Task: estimate the DFT-r2SCAN result for Mg on Al's site next to Ti on Al's site in wurtzite AlN (P63mc) (charge 0).
Answer: q$_{Bader}$(Al) for one atom 3.8 Å from the defect center 2.40 e, q$_{Bader}$(Al) for one atom 4.1 Å from the defect center 2.40 e, q$_{Bader}$(N) for one atom 4.4 Å from the defect center -2.40 e, Al Bader charge (mean of 2 atoms, 4.4 Å from defect centre) 2.40 e and Al Bader charge (mean of 2 atoms, 4.5 Å from defect centre) 2.40 e